First-principles data

LAK ΔSCF on r2SCAN geometries gives a random atom in amorphous In-Ga oxide (In:Ga = 1:1) (defect-free) (remark: not checked against measurements; a learned potential made the glass) a core-level O 1s binding-energy shift (relative to its element's mean in the defect-free film, mean over the 7 sites where it's bonded to 3 In) of -0.57 eV, a core-level O 1s binding-energy shift (relative to its element's mean in the defect-free film, mean over the 6 sites where it's bonded to 3 In and 1 Ga) of 0.14 eV, a core-level O 1s binding-energy shift (relative to its element's mean in the defect-free film, mean over the 3 sites where it's bonded to 4 In) of -0.03 eV and a core-level O 1s binding-energy shift (relative to its element's mean in the defect-free film, mean over the 17 sites where it's bonded to 1 In and 2 Ga) of 0.16 eV.

LAK ΔSCF on r2SCAN geometries predicts that the O atom (of those within 4 Å) whose 1s level changes most at an O vacancy holding one H (charge +1) in indium gallium oxide (amorphous, 2 In per 1 Ga) (remark: not checked against measurements; a learned potential made the glass; without the cell's charged background, about 0.2 eV higher per unit of positive charge; some sites aren't minima in HSE06; some sites include a lasting rearrangement of the glass) has a core-level O 1s binding-energy shift (relative to its element's mean in the defect-free film, mean over 24 sites) of 0.15 eV, a core-level O 1s binding-energy shift (relative to its element's mean in the defect-free film, lowest of 24 sites) of -0.59 eV, a core-level O 1s binding-energy shift (relative to its element's mean in the defect-free film, highest of 24 sites) of 0.69 eV, a core-level O 1s binding-energy shift (relative to its element's mean in the defect-free film, mean over the 5 sites where it's bonded to 2 In and 1 Ga) of -0.07 eV, a core-level O 1s binding-energy shift (relative to its element's mean in the defect-free film, mean over the 3 sites where it's bonded to 2 In and 2 Ga) of 0.37 eV and a core-level O 1s binding-energy shift (relative to its element's mean in the defect-free film, mean over the 8 sites where it's bonded to 3 In and 1 Ga) of 0.34 eV.

r2SCAN ΔSCF predicts that an O atom (neighbours Ga at 1.89 Å (which has 5 O), Ga at 1.93 Å (5 O), Zn at 1.95 Å (4 O), Zn at 2.38 Å (4 O); 3.98 Å from the defect) at an O vacancy holding two H (charge 0; as two H on metals; the missing O was bonded to 2 Ga and 1 Zn; nearest metals Zn at 1.7 Å, Ga at 2.3 Å, Ga at 2.3 Å, Zn at 3.4 Å and Ga at 3.4 Å) in amorphous Ga-Zn oxide (Ga:Zn = 1:2) (remark: not checked against measurements; a learned potential made the glass) has a core-level O 1s binding-energy shift (relative to its element's mean in the defect-free film) of 0.14 eV.

PBEsol ΔSCF on HSE06 geometries gives an O atom (bonded to 3 Hf at 2.01 to 2.15 Å; 1.7 Å from the defect's centre; 0.8 Å into the amorphous HfO2 from the SiO2/HfO2 interface nearest the channel's upper face) at an O vacancy (charge +2; 0.6 Å into the amorphous SiO2 from the SiO2/HfO2 interface nearest the channel's upper face) in a stack of HfO2/SiO2 on Si(110) (remark: atoms' shifts narrowly missed their lab check; one small model of the interface; includes a wider rearrangement of the stack; a final state kept from drawing electrons into an empty level) a core-level O 1s binding-energy shift (relative to the same atom without the defect) of 0.90 eV, an initial-state part of the O 1s shift (relative to the same atom without the defect) of 0.92 eV and a final-state (screening) part of the O 1s shift (relative to the same atom without the defect) of -0.02 eV.

r2SCAN ΔSCF on HSE06+D3(BJ) geometries predicts that an O atom (bonded to 4 Hf at 2.07 to 2.34 Å; 2.4 Å from the defect's centre; 6.1 Å into the amorphous HfO2 from the other interface) at an O vacancy (charge 0; 6.2 Å into the amorphous HfO2 from the interface) in a stack of amorphous HfO₂ on single-layer WS₂ (remark: atoms' shifts narrowly missed their lab check; one small model of the interface) has a core-level O 1s binding-energy shift (relative to the same atom without the defect) of -0.02 eV.

r2SCAN ΔSCF gives La on Hf's site next to Mg on Hf's site in HfZrO4 [Pc] (polar orthorhombic phase, Hf and Zr in alternate (001) planes, charge -1, atom: O with 1 O at 1.51 Å, 1 Mg at 2.00 Å, 1 Zr at 2.23 Å and 1 La at 2.94 Å, 2.0 Å from the defect) (remark: such values missed their lab check) a core-level O 1s binding-energy shift (relative to the same site in the perfect crystal) of 2.23 eV, a core-level O 1s binding-energy shift (relative to the mean over O's sites in the perfect crystal) of 2.01 eV, an initial-state part of the O 1s shift (relative to the same site in the perfect crystal) of 2.11 eV and a final-state (screening) part of the O 1s shift (relative to the same site in the perfect crystal) of 0.12 eV.

HSE06 ΔSCF gives an O atom (bonded to 1 O at 1.45 Å and 2 Zn at 2.15 to 2.17 Å; bonded to the added O; 5.4 Å into the amorphous InGaZnO4 from the interface) at interstitial O (charge 0; 5.3 Å into the amorphous InGaZnO4 from the interface) in a stack of Al₂O₃ on InGaZnO₄ (both amorphous) (remark: atoms' shifts narrowly missed their lab check; one small model of the interface; includes a wider rearrangement of the stack) a core-level O 1s binding-energy shift (relative to the same atom without the defect) of 1.58 eV.

PBEsol ΔSCF on HSE06 geometries predicts that an O atom (bonded to 2 Si at 1.59 to 1.64 Å with an angle of 124°; 2.7 Å from the defect's centre; 2.2 Å into the amorphous SiO2 from the interface) at an O vacancy with added 2 F (charge 0; 0.5 Å into the amorphous HfO2 from the interface) in a stack of amorphous HfO2 on amorphous SiO2 (remark: atoms' shifts narrowly missed their lab check; one small model of the interface; includes a wider rearrangement of the stack; includes this model's interface dipole) has a core-level O 1s binding-energy shift (relative to the mean line inside the amorphous HfO2 without the defect) of 2.03 eV, an initial-state part of the O 1s shift (relative to the mean line inside the amorphous HfO2 without the defect) of 0.51 eV and a final-state (screening) part of the O 1s shift (relative to the mean line inside the amorphous HfO2 without the defect) of 1.52 eV.

LAK ΔSCF on r2SCAN geometries gives an O atom (neighbours Ga at 1.86 Å (which has 3 O), Ga at 1.89 Å (4 O), Zn at 1.99 Å (4 O); H at 2.16 Å; 2.16 Å from the defect) at an O vacancy with one H 3.9 Å away (charge -1; as H on metal; the missing O was bonded to 3 Ga; the metals nearest to the vacant site are Ga at 1.3 Å, Ga at 1.5 Å, Zn at 1.8 Å, Zn at 3.2 Å and Zn at 3.3 Å) in amorphous Ga-Zn oxide (Ga:Zn = 1:1) (remark: not checked against measurements; a learned potential made the glass; metals trap two of the electrons; without the cell's charged background, about 0.2 eV higher per unit of positive charge) a core-level O 1s binding-energy shift (relative to its element's mean in the defect-free film) of -0.28 eV.

r2SCAN ΔSCF gives In_Ga–Zr_Ga in monoclinic gallium oxide (charge +1, on the Ga site with 6 O at 1.94 to 2.07 Å, atom: O with 2 Ga at 1.88 to 2.12 Å, 1 Zr at 2.13 Å and 1 In at 2.23 Å, 2.1 Å from the defect) (remark: such values missed their lab check) a core-level O 1s binding-energy shift (relative to the same site in the perfect crystal) of 0.36 eV, a core-level O 1s binding-energy shift (relative to the mean over O's sites in the perfect crystal) of 0.46 eV, an initial-state part of the O 1s shift (relative to the same site in the perfect crystal) of 0.37 eV and a final-state (screening) part of the O 1s shift (relative to the same site in the perfect crystal) of -0.01 eV.

LAK ΔSCF on r2SCAN geometries gives an O atom (neighbours Zn at 1.95 Å (which has 5 O), In at 2.10 Å (6 O), In at 2.20 Å (5 O), In at 2.36 Å (6 O); 2.47 Å from the defect) at interstitial H (charge -1; as H on metal; nearest metals Zn at 2.0 Å, In at 2.0 Å, Zn at 2.0 Å, Zn at 2.3 Å and Zn at 3.1 Å) in indium zinc oxide (amorphous, 2 In per 1 Zn) (remark: not checked against measurements; a learned potential made the glass; it may ionize in a larger cell; usually not the lowest form at this charge; without the cell's charged background, about 0.2 eV higher per unit of positive charge) a core-level O 1s binding-energy shift (relative to its element's mean in the defect-free film) of -0.53 eV.

r2SCAN ΔSCF on r2SCAN+rVV10 geometries gives an O atom (in a molecule with no bond to the surface; bonded to 2 H; accepting an H bond from O, donating 2 H bonds to O) of intact adsorbed H2O on TMS-functionalized α-cristobalite SiO₂(101) with 2.4 O-TMS and 2.4 OH per nm² (adsorbed at a surface density of 0.61 × 10¹⁴ per cm²) (remark: not checked against measurements; one of several forms of this termination) a core-level O 1s binding-energy shift (relative to O bonded to 2 H in gaseous H2O) of -2.19 eV, an initial-state part of the O 1s shift (relative to O bonded to 2 H in gaseous H2O) of -0.32 eV and a final-state (screening) part of the O 1s shift (relative to O bonded to 2 H in gaseous H2O) of -1.87 eV.

r2SCAN ΔSCF predicts that Ga_Al–Ge_Al in alpha-alumina [No. 167] (charge -1, atom: O with 2 Al at 1.81 to 1.83 Å, 1 Ga at 2.00 Å and 1 Ge at 2.30 Å, 2.0 Å from the defect) (remark: such values missed their lab check) has a core-level O 1s binding-energy shift (relative to the perfect crystal) of -1.26 eV, an initial-state part of the O 1s shift (relative to the perfect crystal) of -0.77 eV and a final-state (screening) part of the O 1s shift (relative to the perfect crystal) of -0.49 eV.

LAK ΔSCF on r2SCAN geometries gives an O atom (neighbours Ga at 1.82 Å (which has 4 O), In at 2.13 Å (5 O), In at 2.15 Å (6 O); 3.06 Å from the defect) at interstitial H (charge -1; as H on metal; nearest metals In at 1.9 Å, In at 2.0 Å, Ga at 2.7 Å, In at 3.1 Å and Zn at 3.2 Å) in amorphous 2:3:1 indium-gallium-zinc oxide (remark: not checked against measurements; a learned potential made the glass; usually not the lowest form at this charge; includes a lasting rearrangement of the glass; without the cell's charged background, about 0.2 eV higher per unit of positive charge) a core-level O 1s binding-energy shift (relative to its element's mean in the defect-free film) of -0.26 eV.

r2SCAN ΔSCF on r2SCAN+rVV10 geometries gives an O atom (bonded to 2 O) of intact adsorbed O3 on clean Ge(100)-p(2×2) surface with asymmetric dimers (adsorbed at a surface density of 0.78 × 10¹⁴ per cm²) (remark: not checked against measurements; at best metastable, as a reacted form is lower; less sure, as electrons probably drifted into a level that the hole pulls down) a core-level O 1s binding-energy shift (relative to O bonded to 2 O in gaseous O3) of -9.39 eV and a final-state (screening) part of the O 1s shift (relative to O bonded to 2 O in gaseous O3) of -4.10 eV.

r2SCAN ΔSCF predicts that an O atom (of a hydroxyl; neighbours Zn at 1.97 Å (which has 4 O), Zn at 1.97 Å (4 O), Zn at 2.10 Å (4 O); H at 0.986 Å; 0.99 Å from the defect) at interstitial H (charge +1; as a hydroxyl; nearest metals Zn at 2.4 Å, Zn at 2.5 Å, Zn at 2.6 Å, Ga at 2.9 Å and Zn at 3.2 Å) in amorphous 2:1:3 indium-gallium-zinc oxide (remark: a learned potential made the glass; includes a lasting rearrangement of the glass; without the cell's charged background, about 0.2 eV higher per unit of positive charge) has a core-level O 1s binding-energy shift (relative to its element's mean in the defect-free film) of 2.05 eV.

PBEsol ΔSCF on r2SCAN+rVV10 geometries predicts that a surface O atom (bonded to 3 La, and to Mo of the adsorbate; 0.3 Å below the adsorbate-free surface's top heavy atom) beside intact adsorbed MoF6 on hydroxylated hexagonal La₂O₃(0001) surface at a coverage of 10.0 OH nm⁻² (adsorbed at a surface density of 0.83 × 10¹⁴ per cm²) (remark: its lab check passed, but had no case like this; one of several forms of this termination; the surface is metastable, as it has a lower form; the substrate's O line converged slowly; a bond of the surface opens; a little less sure, as it converged slowly) has a core-level O 1s binding-energy shift (relative to the substrate's own line) of 2.90 eV.

r2SCAN ΔSCF on r2SCAN+rVV10 geometries gives an O atom (bonded to C and Hf) of intact adsorbed Hf(OEt)4 on clean Mo(110) (adsorbed at a surface density of 0.65 × 10¹⁴ per cm²) (remark: not checked against measurements) a core-level O 1s binding-energy shift (relative to O bonded to C and Hf in gaseous Hf(OEt)4, a mean over 4 such atoms, after adding the adsorbate-free surface's work function) of -0.61 eV, an initial-state part of the O 1s shift (relative to O bonded to C and Hf in gaseous Hf(OEt)4, a mean over 4 such atoms, after adding the adsorbate-free surface's work function) of 1.27 eV and a final-state (screening) part of the O 1s shift (relative to O bonded to C and Hf in gaseous Hf(OEt)4, a mean over 4 such atoms, after adding the adsorbate-free surface's work function) of -1.88 eV.

HSE06 ΔSCF on r2SCAN geometries predicts that an O atom (of a hydroxyl; neighbours Ga at 1.84 Å (which has 4 O), Zn at 1.89 Å (4 O); H at 0.987 Å; 0.99 Å from the defect) at interstitial H (charge +1; as a hydroxyl; nearest metals Zn at 2.4 Å, Ga at 2.5 Å, Ga at 2.8 Å, Ga at 2.8 Å and Ga at 2.9 Å) in gallium zinc oxide (amorphous, 2 Ga per 1 Zn) (remark: a learned potential made the glass; includes a lasting rearrangement of the glass; without the cell's charged background, about 0.2 eV higher per unit of positive charge) has a core-level O 1s binding-energy shift (relative to its element's mean in the defect-free film) of 1.44 eV.

PBEsol ΔSCF on HSE06 geometries predicts that an O atom (bonded to 1 P at 1.64 Å and 1 Si at 1.64 Å with an angle of 152°; bonded to the added P; 0.7 Å into the Si from the interface) at a Si dangling bond (backed by two Si and one O) with P in place of the Si (charge 0; 1.1 Å into the Si from the interface) in a stack of SiO2 on Si(001) (remark: atoms' shifts narrowly missed their lab check; one small model of the interface; includes this model's interface dipole) has a core-level O 1s binding-energy shift (relative to the mean line inside the amorphous SiO2 without the defect) of -1.23 eV, an initial-state part of the O 1s shift (relative to the mean line inside the amorphous SiO2 without the defect) of 0.35 eV and a final-state (screening) part of the O 1s shift (relative to the mean line inside the amorphous SiO2 without the defect) of -1.58 eV.

PBEsol ΔSCF on r2SCAN+rVV10 geometries gives an O atom (in C6H15O3Ti; bonded to C and Ti; one of 2 alike) of the adsorbed product of the step O-Ti(OiPr)3* + H2O → O-Ti(OH)(OiPr)2* + iPrOH (earlier: Ti(OiPr)4 binds at O-H and loses OiPr as iPrOH) on amorphous Ta2O5 with 4.7 OH per nm² (coverage 0.79 per nm²) (remark: not checked against measurements; one small patch, and a learned potential made the glass; the surface is metastable, as it has a lower form; the product may have lower forms) a core-level O 1s binding-energy shift (relative to O bonded to C and Ti in gaseous Ti(OiPr)4) of -0.78 eV.

HSE06 ΔSCF predicts that an O atom (bonded to 3 Al at 1.80 to 1.81 Å; 2.7 Å from the defect's centre; 0.5 Å into the amorphous Al2O3 from the interface) at interstitial H (charge -1; 1.4 Å into the amorphous SiO2 from the interface) in a stack of amorphous Al2O3 on amorphous SiO2 (remark: atoms' shifts narrowly missed their lab check; one small model of the interface) has a core-level O 1s binding-energy shift (relative to the same atom without the defect) of -1.04 eV.

r2SCAN ΔSCF gives the O atom (of those within 4 Å) whose 1s level changes most at an O vacancy (charge +2) in amorphous 2:1:1 indium-gallium-zinc oxide (remark: not checked against measurements; a learned potential made the glass; without the cell's charged background, about 0.2 eV higher per unit of positive charge; some sites aren't minima in HSE06; some sites include a lasting rearrangement of the glass) a core-level O 1s binding-energy shift (relative to its element's mean in the defect-free film, mean over the 3 sites where it's bonded to 3 In and 1 Ga) of 0.45 eV and a core-level O 1s binding-energy shift (relative to its element's mean in the defect-free film, mean over the 6 sites where it's bonded to 1 In, 1 Ga and 1 Zn) of 0.33 eV.

LAK ΔSCF on r2SCAN geometries gives an O atom (bonded to 2 Si at 1.62 Å with an angle of 126°; 3.4 Å from the defect's centre; 4.2 Å into the amorphous SiO2 from the electrode's outer plane) at interstitial F (1.7 Å into the amorphous SiO2 from the electrode's outer plane) in a stack of amorphous SiO₂ sandwiched between Mo(110) electrodes with 1.8 additional O atoms/nm² (remark: atoms' shifts narrowly missed their lab check; one small model of the interface; the stack has a lower, rebuilt form) a core-level O 1s binding-energy shift (relative to the same atom without the defect) of -0.05 eV.